Rh$_{4}$CuAl$_{3}$ (#47) / r²SCAN / nearest neighbours (Rh–Al): 2.53 Å / nearest neighbours (Rh–Cu): 2.57 Å
Sn$_{2}$GeF$_{6}$ (#2) / r²SCAN / mean Bader basin volume (Sn): 24.0 Å³ / mean Bader basin volume (Ge): 19.5 Å³ / mean Bader basin volume (F): 15.3 Å³